Simulation summary

compound  symmetry  case  functional  remark  result
rhombohedral KPF$_{6}$  R-3  (11-20) facet, 14.6 Å film  HSE12s  -  CBM depth below vacuum 1.1 eV
chalcopyrite MgSiP$_{2}$  -  Ge$_\text{P}$ center, 1 in 20  PBEsol  -  M$_{tot}$ per cell 1 Bohr magnetons; maximum local spin moment 0.221 Bohr magnetons
orthorhombic K$_{2}$AgSb  Cmcm  -  r2SCAN  -  incompressibility 20 GPa
TiTa3W2N6  P3m1  -  r2SCAN  -  a-axis length 2.913 Å; cell parameter along the c axis 17.02 Å
CdI2-type ZrTe$_{2}$  -  Pb$_\text{Zr}$ center, 25% Pb  HSE12s  -  N(E) within ~0.4 eV of E$_{F}$ 0.452 states/eV per atom
triclinic Sc$_{3}$AuO$_{6}$  P-1  (100) facet, 6.4 Å film  N12-SX  -  theoretical minimum direct energy gap 4.131 eV
hexagonal BaGa$_{2}$O$_{4}$  P6$_{3}$22  -  r2SCAN  -  effective mass of electrons 0.38 mₑ
L10 NiFe  -  (110) facet, 8.7 Å film  r2SCAN+rVV10  -  N(E) within ~0.2 eV of E$_{F}$ 0.752 states/eV per atom; degree of spin polarisation around E$_{F}$ -59.96 %; maximum local spin moment 3.142 Bohr magnetons
rhombohedral BaRh$_{2}$Sb  R-3m  (10-10) facet, 5.2 Å film  r2SCAN  -  mean nearest-neighbor separation 2.625 Å; slab thickness d between the centres of the outermost atoms 3.922 Å; minimum nearest-neighbour distance 2.476 Å
rhombohedral PtCu$_{3}$  R-3m  (11-20) facet, 6.6 Å film  N12  -  electron work function 4.3 eV
rhombohedral PtAg$_{2}$Cu$_{3}$  R3m  (11-20) facet, 5.4 Å film  PBEsol  doubtful  N(E) within ~0.2 eV of E$_{F}$ 0.396 states/eV per atom
tetragonal LaY$_{4}$Al$_{5}$  P4/mmm  (101) facet, 10.6 Å film  PBEsol  -  N(E) within ~0.2 eV of E$_{F}$ 0.802 states/eV per atom
monoclinic In$_{3}$GaN$_{2}$As$_{2}$  Cm  (010) facet, 5.7 Å film  HISS  -  CBM depth below vacuum 4.2 eV
ScAgSn2Se4  P2/m  neutral Sn vacancy (site 1 of 2), 32-atom cell, from the pure elements  r2SCAN  -  energy of formation -0.7 eV
hexagonal Y$_{6}$MnAs$_{2}$  P-62m  (10-10) facet, 6.7 Å film  r2SCAN  -  mean nearest-neighbor separation 2.925 Å; slab thickness d between the centres of the outermost atoms 5.336 Å; minimum nearest-neighbour distance 2.876 Å
Ti3Co3Pt2Al2  C2/m  -  GAM  -  total magnetic moment per atom 0.3 μB/atom
FeNi6  I4/mmm  -  PBEsol  -  polycrystalline transverse sound velocity 3.397 km s⁻¹; Debye temperature Θ$_{D}$ from the average sound velocity 515.7 K
Ba2Sr4N3H3  C2/m  -  LDA (VWN)  doubtful: it includes the strain energy of another functional's geometry  ΔE$_{mix}$ vs. P-3m1 Ba$_{2}$NH and P-3m1 Sr$_{2}$NH 2.868 meV atom⁻¹
tetragonal CuSO$_{4}$  P-42c  (101) facet, 3.9 Å film  r2SCAN  -  maximum local spin moment 0.636 Bohr magnetons
tetragonal Ti$_{3}$Ru  P4/mmm  (110) facet, 8.6 Å film  PBEsol  -  E$_{surf}$ 2.1 J m-2
tetragonal SrRuIrSi$_{2}$  I-4m2  (100) facet, 12.5 Å film  HSEsol  -  N(E) within ~0.2 eV of E$_{F}$ 0.364 states/eV per atom
triclinic Sn$_{4}$GeSi$_{3}$  P1  V$_\text{Sn}$ (q = 0) center (next to 2 Si and 2 Sn), 32-atom cell, from the pure elements  vdW-DF-cx  doubtful: it includes the strain energy of another functional's geometry  energy of formation 1.1 eV
orthorhombic Ta$_{2}$NbW$_{3}$Mo$_{6}$  Immm  (001) facet, 6.7 Å film  r2SCAN  -  mean nearest-neighbor separation 2.698 Å; slab thickness d between the centres of the outermost atoms 4.469 Å; minimum nearest-neighbour distance 2.662 Å
monoclinic SnGe$_{7}$  C2/m  V$_\text{Ge}$ (q = 0) center (site 1 of 5), 32-atom cell  HSE06  -  N(E) within ~0.4 eV of E$_{F}$ 0.140 states/eV per atom